Simulation summary

We ran r²SCAN on RbAuTe (rubidium gold telluride) in Pmma and found that its ε_∞ is 6.19.